First-principles data

[PBE0-D3(BJ)] gaseous ZrBr4, partial pressure 10 Pa in 100 Pa of N2 (remark: not checked against measurements): equilibrium monomer fraction at 100 °C (log10, fraction of formula units) = 0.0, equilibrium monomer fraction at 200 °C (log10, fraction of formula units) = 0.0, equilibrium monomer fraction at 300 °C (log10, fraction of formula units) = 0.0, equilibrium monomer fraction at 400 °C (log10, fraction of formula units) = 0.0